DFT results

## gaseous Bi(OMe), name: methoxobismuth
ωB97M-V//ωB97X-D3(BJ) results
Bi 6p share of the orbital emptied by vertical ionization: 85 %
O 2p share of the orbital emptied by vertical ionization: 12 %
root-mean-square radius of the orbital emptied by vertical ionization: 1.8 Å

## gaseous Bi(NMe2), name: (dimethylamido)bismuth
ωB97M-V//ωB97X-D3(BJ) results
remark: a ground state's spin is unsure; spin-contaminated
Bi 6p share of the orbital emptied by vertical ionization: 56 %
N 2p share of the orbital emptied by vertical ionization: 35 %
H 1s share of the orbital emptied by vertical ionization: 7 %
root-mean-square radius of the orbital emptied by vertical ionization: 2.0 Å

## gaseous BiF2, name: bismuth difluoride
ωB97M-V//ωB97X-D3(BJ) results
Bi 6p share of the orbital emptied by vertical ionization: 86 %
F 2p share of the orbital emptied by vertical ionization: 10 %
root-mean-square radius of the orbital emptied by vertical ionization: 1.7 Å